First-principles data

formula & symmetry & system & functional & calculated band gap [eV] \\
\hline
YFBr2 & Immm & sheet, 4 layers & HSE06+D3 & 4.9 \\
MnAsSe & - & (001)-oriented film, thickness: approx. 8 Å, indexing: ordered cell & HSE & 0.0 \\